{"formula": "gaseous Rh(SiH3)", "case": "name: (silyl)rhodium", "xc": "ωB97M-V//ωB97X-D3(BJ)", "cation relaxation energy (E_rearranged − E_neutral geometry) [eV]": -0.95, "anion energy change on optimisation from the neutral molecule's geometry [eV]": -0.10}
{"formula": "gaseous Mo(C6H6)(CO)3", "case": "name: (benzene)tricarbonylmolybdenum", "xc": "ωB97M-V//ωB97X-D3(BJ)", "cation relaxation energy (E_relaxed − E_neutral geometry) [eV]": -0.39}
{"formula": "gaseous Fe(CO)4", "case": "name: tetracarbonyliron", "xc": "ωB97M-V//ωB97X-D3(BJ)", "remark": "a ground state's spin is unsure", "cation relaxation energy (E_relaxed − E_neutral geometry) [eV]": -0.97, "anion energy change on optimisation from the neutral molecule's geometry [eV]": -0.56}
{"formula": "gaseous As(OMe)2", "case": "name: dimethoxoarsenic", "xc": "ωB97M-V//ωB97X-D3(BJ)", "cation relaxation energy (E_relaxed − E_neutral geometry) [eV]": -0.93, "anion energy change on optimisation from the neutral molecule's geometry [eV]": -0.26}